Calculated properties

wurtzite indium mononitride [P63mc, no. 186], conduction electrons by r²SCAN with spin–orbit coupling (remark: The undoped crystal's own electrons and holes change the coefficient by 10 μV/K or more up to 10¹⁸ per cm³ at 600 K and up to 10¹⁹ at 900 K, and the second set's often at heavier doping and lower temperature too. Those values hang on the gap, and on giving electrons and holes the same relaxation time. r2SCAN usually makes a gap too narrow. HSE06 gives these bands a gap of 0.68 eV) → thermoelectric power (TEP) at 600 K with doping of 1e+18 per cubic centimetre -92 uV/K, thermoelectric power (TEP) at 600 K with doping of 1e+19 per cubic centimetre -79 uV/K
Ba8Te4Se3S [R-3m], at 300 K by r²SCAN+rVV10 → lattice thermal conductivity κL in the a direction 3.4 W m-1 K-1, lattice thermal conductivity κl in the b direction 3.4 W m-1 K-1, phonon thermal conductivity parallel to c 4.5 W m-1 K-1
nickel(III) phosphate (NiPO4) [Pnma, no. 62] by r²SCAN+U → RMS atomic displacement (Ni, a axis, 298 K) 0.066 Å, rms displacement of Ni along the b axis at 298 K 0.066 Å, √⟨u_c²⟩ of Ni at 298 K 0.068 Å, RMS atomic displacement (P, a axis, 298 K) 0.062 Å, rms displacement of P along the b axis at 298 K 0.066 Å, √⟨u_c²⟩ of P at 298 K 0.068 Å
SiAs4Se8 [F-43m, no. 216] by r²SCAN with spin–orbit coupling (remark: The undoped crystal's own electrons and holes change the coefficient by 10 μV/K or more up to 10¹⁸ per cm³ at 600 K and up to 10¹⁹ at 900 K, and the second set's often at heavier doping and lower temperature too. Those values, of which some even have their sign reversed, hang on the gap, and on giving electrons and holes the same relaxation time. r2SCAN usually makes a gap too narrow. HSE06 gives these bands a gap of 0.98 eV) → intrinsic electron or hole concentration at 600 K 1.2e+17 cm⁻³, intrinsic electron or hole concentration at 900 K 2.1e+18 cm⁻³